compound; case; method; remark; largest free energy barrier at 25 °C measured from the reactants or any preceding minimum [kJ/mol]; common logarithm of the transition-state theory (TST) rate per bond per second in 1 molar etchant at 25 °C; log_10 of the per-bond second-order Eyring rate constant (M⁻¹ s⁻¹) at 25 °C in the dilute limit
Si–C bond breaking by F⁻ in aqueous solution for Si(OH)3–CH2F, a cluster model of an unexposed or plasma-treated low-k dielectric film; explicit solvation by 3 further H2O, 1 mol dm⁻³ etchant, by an associative mechanism; ωB97M-V/SMD//B3LYP-D4; this method missed its lab check; 126.8; -9.4; -9.4